DFT results

## Fm-3m BaO(100)/F-43m BN(100) heterojunction
r2SCAN+rVV10 with HSE06 band edges results
valence band lineup (BaO measured from BN): -1.29 eV
conduction band lineup (BaO measured from BN): -3.86 eV

## F-43m ZnS(110)/Pnma CaTiO3(010) heterojunction, coincidence cell 4
r2SCAN+rVV10 with HSE06 band edges results
valence band lineup (ZnS measured from CaTiO3): 2.00 eV
conduction band lineup (ZnS measured from CaTiO3): 1.48 eV

## R-3m Sr2NI(0001)/I-42d CuInSe2(101) heterojunction
r2SCAN+rVV10 with HSE06 band edges results
valence band lineup (Sr2NI measured from CuInSe2): -0.705 eV
conduction band lineup (Sr2NI measured from CuInSe2): 1.35 eV

## R-3 TiNb3O6(11-20) on I-42d CuInS2(101), fit 2
r2SCAN+rVV10 with HSE06 band edges results
valence band lineup (TiNb3O6 measured from CuInS2): -0.0286 eV
conduction band lineup (TiNb3O6 measured from CuInS2): 0.131 eV

## Fm-3m TbN(100)/P4_2/mnm TiO2(100) heterojunction
r2SCAN+rVV10 with HSE06 band edges results
remark: 4f levels left out
valence band lineup (TbN measured from TiO2): 3.02 eV
conduction band lineup (TbN measured from TiO2): 0.376 eV

## I4/mmm Bi2O2Se(103)/R3m InGaZnO4(11-20) heterojunction
r2SCAN+rVV10 with HSE06 band edges results
valence band lineup (Bi2O2Se measured from InGaZnO4): 1.52 eV
conduction band lineup (Bi2O2Se measured from InGaZnO4): -0.513 eV

## Fm-3m RbCl(100)/R-3c GaF3(10-11) heterojunction, coincidence cell 2
r2SCAN+rVV10 with HSE06 band edges results
valence band lineup (RbCl measured from GaF3): 4.21 eV
conduction band lineup (RbCl measured from GaF3): 2.74 eV

## R-3m B6As(0001)/Pn-3m Cu2O(111) heterojunction
r2SCAN+rVV10 with HSE06 band edges results
valence band lineup (B6As measured from Cu2O): -0.221 eV
conduction band lineup (B6As measured from Cu2O): 1.22 eV

## Fm-3m BaS(100) on P-4m2 CdZnTe2(100) [zincblende (110)], fit 2
r2SCAN+rVV10 with HSE06 band edges results
valence band lineup (BaS measured from CdZnTe2): -1.27 eV
conduction band lineup (BaS measured from CdZnTe2): 0.264 eV

## Pbcn MgTe2O5(001) on P42/nmc ZrO2(001)
r2SCAN+rVV10 with HSE06 band edges results
valence band lineup (MgTe2O5 measured from ZrO2): 2.06 eV
conduction band lineup (MgTe2O5 measured from ZrO2): -0.359 eV

## Pnma SrCO3(100)/R-3c Ga2O3(0001) heterojunction
r2SCAN+rVV10 with HSE06 band edges results
valence band lineup (SrCO3 measured from Ga2O3): 0.616 eV
conduction band lineup (SrCO3 measured from Ga2O3): 2.38 eV

## Pm-3m RbHgF3(110)/Pm-3m LaAlO3(110) heterojunction, coincidence cell 2
r2SCAN+rVV10 with HSE06 band edges results
valence band lineup (RbHgF3 measured from LaAlO3): -1.38 eV
conduction band lineup (RbHgF3 measured from LaAlO3): -4.03 eV

## Pnma NdRhO3(001) on P4mm BaTiO3(110)
r2SCAN+rVV10 with HSE06 band edges results
remark: 4f levels left out
valence band lineup (NdRhO3 measured from BaTiO3): 1.39 eV
conduction band lineup (NdRhO3 measured from BaTiO3): 0.370 eV

## F-43m BN(110)/I-42d SiO2(110) heterojunction
r2SCAN+rVV10 with HSE06 band edges results
valence band lineup (BN measured from SiO2): 1.92 eV
conduction band lineup (BN measured from SiO2): -0.118 eV

## Pnnm OsP2(010)/I4/mmm Ba4Sb2O(101) heterojunction
r2SCAN+rVV10 with HSE06 band edges results
valence band lineup (OsP2 measured from Ba4Sb2O): -0.451 eV
conduction band lineup (OsP2 measured from Ba4Sb2O): -0.0301 eV

## P42/mnm ZnF2(100) on P-4m2 CdZnTe2(100) [zincblende (110)], fit 3
r2SCAN+rVV10 with HSE06 band edges results
valence band lineup (ZnF2 measured from CdZnTe2): -4.19 eV
conduction band lineup (ZnF2 measured from CdZnTe2): 0.433 eV